Zn3Al5 (Cmmm) was studied in GGA-PBEsol, where its bulk modulus K equals 83 GPa.